Formula  Symmetry  Functional  Crystallographic density D<sub>x</sub> [g/cm³]  ΔE vs. competing phases [meV per atom]  Cohesive energy (E<sub>coh</sub>) [eV atom⁻¹]
PtSnTe  Pca21  r2SCAN+rVV10  10.57  -98  4.56
PbTi2O6  Pbcn  r2SCAN+rVV10  6.60  5  5.93